Simulation summary

Q: What does DFT (r2SCAN) give for SrAu<sub>4</sub>Zn [C2/m, #12]?
A: The volume is 21.2 Å³/atom.

Q: What does r2SCAN+U+rVV10 give for C<sub>4</sub>H<sub>8</sub>N<sub>2</sub>NiO<sub>6</sub> [P2<sub>1</sub>/c, #14]?
A: The mean Bader basin volume (N) is 18.4 Å³, the mean Bader basin volume (H) is 4.6 Å³, the mean Bader basin volume (Ni) is 8.7 Å³, the mean Bader basin volume (C) is 6.5 Å³ and the mean Bader basin volume (O) is 15.7 Å³.

Q: What does DFT (r2SCAN) give for LiPN<sub>2</sub> [P4<sub>3</sub>2<sub>1</sub>2, #96]?
A: The electron mass (in the ab plane) is 0.66 m_e and the electron mass (along c) is 0.68 m_e.

Q: What does r2SCAN+rVV10 give for La4SbP2 [Cmcm]?
A: The mean Bader basin volume (La) is 26.5 Å³, the mean Bader basin volume (Sb) is 46.2 Å³ and the mean Bader basin volume (P) is 32.7 Å³.

Q: What does DFT (r2SCAN) give for MnRhTe [F-43m, #216]?
A: The shear modulus is 29.9 GPa, the Young's modulus is 82.6 GPa, the Poisson ratio is 0.38, the density is 8.20 g/cm³, the hydrostatic bulk modulus is 115 GPa and the universal anisotropy index is 0.16.

Q: What does r2SCAN+U+rVV10 give for Sn<sub>2</sub>WF<sub>8</sub> [C2/m, #12]?
A: The mean Bader charge (Sn) is 1.66 e, the mean Bader charge (W) is 2.77 e and the mean Bader charge (F) is -0.76 e.

Q: What does DFT (r2SCAN) give for TmMn6Ge6 [P6/mmm]?
A: The mean Bader basin volume (Tm) is 14.1 Å³, the mean Bader basin volume (Mn) is 11.7 Å³ and the mean Bader basin volume (Ge) is 17.2 Å³.

Q: What does DFT (r2SCAN) give for ordered TiTa<sub>0.8</sub>Nb<sub>0.2</sub> [C2/m, #12]?
A: The elastic constant (C44) is 53.8 GPa, the elastic constant (C55) is 40.8 GPa, the elastic constant (C66) is 34.2 GPa, the elastic constant (C15) is -1.0 GPa, the elastic constant (C25) is -4.0 GPa and the elastic constant (C35) is 1.4 GPa.